LC-ωPBE-D3(BJ)/SMD//B3LYP-D4 with no outer waters predicts that the aqueous conversion of [VO(O2)(OH)(H2O)3] (distorted pentagonal bipyramidal, singlet, ligand bound by 2 O) to [VO(O2)(OH)(H2O)2] (trigonal prismatic, singlet, ligand bound by 2 O) (balanced by liquid water; ligand, in any protonation state: peroxide) (remark: not checked against measurements) has a Gibbs energy change under standard-state conditions at 25 °C of -24.4 kJ/mol.
r²SCAN-D4/SMD//B3LYP-D4 with no outer waters gives the aqueous conversion of [TaO(C2H4NO2)(OH)2(H2O)] (distorted octahedral, singlet, ligand bound by 1 amine N and 1 carboxyl O) to [Ta(C2H4NO2)(OH)4] (octahedral, singlet, ligand bound by 1 amine N and 1 carboxyl O) (balanced by liquid water; ligand, in any protonation state: glycinate) (remark: not checked against measurements) a Gibbs energy change under standard-state conditions at 25 °C of -10.3 kJ/mol.
LC-ωPBE-D3(BJ)/SMD//B3LYP-D4 with no outer waters predicts that the aqueous conversion of [VOCl2(OH)(H2O)2] (distorted octahedral, singlet) to [VOCl2(OH)] (tetrahedral, singlet) (balanced by liquid water) (remark: not checked against measurements) has a Gibbs energy change under standard-state conditions at 25 °C of -7.2 kJ/mol.
r²SCAN-D4/SMD//B3LYP-D4 with no outer waters predicts that the aqueous conversion of [Co(C2H4O7P2)(H2O)3]⁻ (octahedral, quintet, ligand bound by 1 alcohol O and 2 phosphoryl O, protonated at phosphoryl O) to [Co(C2H4O7P2)(H2O)2]⁻ (trigonal bipyramidal, quintet, ligand bound by 1 alcohol O and 2 phosphoryl O, protonated at phosphoryl O) (balanced by liquid water; ligand, in any protonation state: 1-hydroxyethane-1,1-diphosphonate) (remark: not checked against measurements; a ligand is largely a radical, so the oxidation state is only formal) has a Gibbs energy change under standard-state conditions at 25 °C of 17.0 kJ/mol.
LC-ωPBE-D3(BJ)/SMD//B3LYP-D4 with no outer waters predicts that the aqueous conversion of [Y(SO4)(H2O)7]⁺ (square antiprismatic, singlet, ligand bound by 1 sulfuryl O) to [Y(SO4)(H2O)8]⁺ (tricapped trigonal prismatic, singlet, ligand bound by 1 sulfuryl O) (balanced by liquid water; ligand, in any protonation state: sulfate) (remark: not checked against measurements) has a Gibbs energy change under standard-state conditions at 25 °C of 19.1 kJ/mol.
LC-ωPBE-D3(BJ)/SMD//B3LYP-D4 with no outer waters predicts that the aqueous conversion of [La(C4H4O6)(H2O)7]⁺ (capped square antiprismatic, singlet, ligand bound by 2 carboxyl O, protonated at alcohol O ×2) to [La(C4H4O6)(H2O)6]⁺ (tricapped trigonal prismatic, singlet, ligand bound by 2 alcohol OH and 1 carboxyl O, protonated at coordinated alcohol O ×2) (balanced by liquid water; ligand, in any protonation state: L-tartrate) (remark: not checked against measurements) has a Gibbs energy change under standard-state conditions at 25 °C of -8.6 kJ/mol.
r²SCAN-D4/SMD//B3LYP-D4 with no outer waters predicts that the aqueous conversion of [SrCl(OH)(H2O)5] (distorted pentagonal bipyramidal, singlet) to [SrCl(OH)(H2O)3] (trigonal bipyramidal, singlet) (balanced by liquid water) (remark: not checked against measurements) has a Gibbs energy change under standard-state conditions at 25 °C of 24.2 kJ/mol.
ωB97M-V/SMD//B3LYP-D4 with no outer waters predicts that the aqueous conversion of [Al(C2H5O7P2)(H2O)4] (octahedral, singlet, ligand bound by 2 phosphoryl O, protonated at alcohol O and phosphoryl O) to [Al(C2H6O7P2)(OH)(H2O)3] (octahedral, singlet, ligand bound by 2 phosphoryl O, protonated at alcohol O and phosphoryl O ×2) (balanced by liquid water; ligand, in any protonation state: 1-hydroxyethane-1,1-diphosphonate) (remark: not checked against measurements) has a Gibbs energy change under standard-state conditions at 25 °C of 5.1 kJ/mol.
r²SCAN-D4/SMD//B3LYP-D4 with no outer waters gives the aqueous conversion of [SbF(OH)4]²⁻ (distorted square pyramidal, singlet) to [SbOF(OH)2]²⁻ (seesaw, singlet) (balanced by liquid water) (remark: not checked against measurements) a Gibbs energy change under standard-state conditions at 25 °C of 3.6 kJ/mol.
PBE0-D3(BJ)/SMD//B3LYP-D4 with no outer waters gives the aqueous conversion of [Cu(C2H5O7P2)(OH)(H2O)2]²⁻ (square pyramidal, doublet, ligand bound by 2 phosphoryl O, protonated at alcohol O and phosphoryl O) to [Cu(C2H5O7P2)(OH)(H2O)]²⁻ (seesaw, doublet, ligand bound by 2 phosphoryl O, protonated at alcohol O and phosphoryl O) (balanced by liquid water; ligand, in any protonation state: 1-hydroxyethane-1,1-diphosphonate) (remark: not checked against measurements) a Gibbs energy change under standard-state conditions at 25 °C of 2.1 kJ/mol.
LC-ωPBE-D3(BJ)/SMD//B3LYP-D4 with no outer waters predicts that the aqueous conversion of [TiO(C2F3O2)(OH)(H2O)3] (distorted octahedral, singlet, ligand bound by 1 carboxyl O) to [TiO(C2F3O2)(OH)(H2O)2] (square pyramidal, singlet, ligand bound by 1 carboxyl O) (balanced by liquid water; ligand, in any protonation state: trifluoroacetate) (remark: not checked against measurements) has a Gibbs energy change under standard-state conditions at 25 °C of -1.5 kJ/mol.
PBE0-D3(BJ)/SMD//B3LYP-D4 with no outer waters predicts that the aqueous conversion of [Ca(C2O4)(H2O)6] (dodecahedral, singlet, ligand bound by 2 carboxyl O) to [Ca(C2O4)(H2O)5] (pentagonal bipyramidal, singlet, ligand bound by 2 carboxyl O) (balanced by liquid water; ligand, in any protonation state: oxalate) (remark: not checked against measurements) has a Gibbs energy change under standard-state conditions at 25 °C of -11.8 kJ/mol.
r²SCAN-D4/SMD//B3LYP-D4 with no outer waters gives the aqueous conversion of [Co(C2H3O2)(H2O)5]⁺ (octahedral, quartet, ligand bound by 1 carboxyl O) to [Co(C2H3O2)(H2O)4]⁺ (octahedral, quartet, ligand bound by 2 carboxyl O) (balanced by liquid water; ligand, in any protonation state: acetate) (remark: not checked against measurements) a Gibbs energy change under standard-state conditions at 25 °C of 2.9 kJ/mol.
ωB97M-V/SMD//B3LYP-D4 with no outer waters gives the aqueous conversion of [Ce(C2H3O2)2(H2O)6]⁺ (capped square antiprismatic, doublet, ligand bound by 3 carboxyl O) to [Ce(C2H3O2)2(H2O)5]⁺ (tricapped trigonal prismatic, doublet, ligand bound by 4 carboxyl O) (balanced by liquid water; ligand, in any protonation state: acetate) (remark: not checked against measurements) a Gibbs energy change under standard-state conditions at 25 °C of -5.2 kJ/mol.
LC-ωPBE-D3(BJ)/SMD//B3LYP-D4 with no outer waters gives the aqueous conversion of [Ti(C6H6NO6)(OH)(H2O)] (distorted octahedral, singlet, ligand bound by 1 amine N and 3 carboxyl O) to [Ti(C6H6NO6)(OH)(H2O)2] (pentagonal bipyramidal, singlet, ligand bound by 1 amine N and 3 carboxyl O) (balanced by liquid water; ligand, in any protonation state: nitrilotriacetate) (remark: not checked against measurements) a Gibbs energy change under standard-state conditions at 25 °C of 25.9 kJ/mol.
r²SCAN-D4/SMD//B3LYP-D4 with no outer waters gives the aqueous conversion of [WO2(H3SiO4)(OH)(H2O)2] (distorted octahedral, singlet, ligand bound by 1 O, protonated at O ×3) to [WO2(H3SiO4)(OH)(H2O)] (trigonal bipyramidal, singlet, ligand bound by 1 O, protonated at O ×3) (balanced by liquid water; ligand, in any protonation state: silicate) (remark: not checked against measurements) a Gibbs energy change under standard-state conditions at 25 °C of 15.3 kJ/mol.
ωB97M-V/SMD//B3LYP-D4 with 12 explicit outer waters and a learned potential's vibrations predicts that the aqueous conversion of [Ni(HO2)2(H2O)4] (octahedral, triplet, ligand bound by 2 O, protonated at O ×2) to [Ni(HO2)(H2O2)(OH)(H2O)3] (octahedral, triplet, ligand bound by 2 OH, protonated at O and coordinated O ×2) (balanced by liquid water; ligand, in any protonation state: peroxide) (remark: not checked against measurements; unsure by about 10 kJ/mol) has a Gibbs energy change under standard-state conditions at 25 °C of 27.0 kJ/mol.
PBE0-D3(BJ)/SMD//B3LYP-D4 with no outer waters predicts that the aqueous conversion of [SnF(OH)(H2O)2] (seesaw, singlet) to [SnF(OH)] (bent, singlet) (balanced by liquid water) (remark: not checked against measurements) has a Gibbs energy change under standard-state conditions at 25 °C of 8.5 kJ/mol.
LC-ωPBE-D3(BJ)/SMD//B3LYP-D4 with no outer waters predicts that the aqueous conversion of [Ta(C3H7NO2)(OH)5] (octahedral, singlet, ligand bound by 1 carboxyl O, protonated at amine N) to [Ta(C3H6NO2)(OH)4] (octahedral, singlet, ligand bound by 1 amine N and 1 carboxyl O) (balanced by liquid water; ligand, in any protonation state: β-alaninate) (remark: not checked against measurements) has a Gibbs energy change under standard-state conditions at 25 °C of -14.6 kJ/mol.
PBE0-D3(BJ)/SMD//B3LYP-D4 with no outer waters gives the aqueous conversion of [Zn(NO2)(H2O)4]⁺ (distorted octahedral, singlet, ligand bound by 2 O) to [Zn(NO2)(H2O)5]⁺ (octahedral, singlet, ligand bound by 1 N) (balanced by liquid water; ligand, in any protonation state: nitrite) (remark: not checked against measurements) a Gibbs energy change under standard-state conditions at 25 °C of 11.5 kJ/mol.
ωB97M-V/SMD//B3LYP-D4 with no outer waters gives the aqueous conversion of [YF(H2O)7]²⁺ (dodecahedral, singlet) to [YF(H2O)8]²⁺ (capped square antiprismatic, singlet) (balanced by liquid water) (remark: not checked against measurements) a Gibbs energy change under standard-state conditions at 25 °C of 12.6 kJ/mol.
LC-ωPBE-D3(BJ)/SMD//B3LYP-D4 with no outer waters gives the aqueous conversion of [Ta(H2PO2)(OH)4(H2O)] (octahedral, singlet, ligand bound by 1 O) to [TaO(H2PO2)(OH)2(H2O)] (square pyramidal, singlet, ligand bound by 1 O) (balanced by liquid water; ligand, in any protonation state: hypophosphite) (remark: not checked against measurements) a Gibbs energy change under standard-state conditions at 25 °C of 25.8 kJ/mol.
ωB97M-V/SMD//B3LYP-D4 with no outer waters predicts that the aqueous conversion of [Cu(C6H5N3)(H2O)2]⁺ (distorted T-shaped, singlet, ligand bound by 1 ring N, protonated at ring N) to [Cu(C6H5N3)(H2O)]⁺ (linear, singlet, ligand bound by 1 ring N, protonated at ring N) (balanced by liquid water; ligand, in any protonation state: benzotriazole) (remark: not checked against measurements) has a Gibbs energy change under standard-state conditions at 25 °C of 2.3 kJ/mol.
LC-ωPBE-D3(BJ)/SMD//B3LYP-D4 with no outer waters predicts that the aqueous conversion of [MoO2(C3H3O4)(OH)(H2O)] (distorted octahedral, singlet, ligand bound by 2 carboxyl O, protonated at carboxyl O) to [MoO2(C3H3O4)(OH)(H2O)2] (octahedral, singlet, ligand bound by 1 carboxyl O, protonated at carboxyl O) (balanced by liquid water; ligand, in any protonation state: malonate) (remark: not checked against measurements) has a Gibbs energy change under standard-state conditions at 25 °C of 0.8 kJ/mol.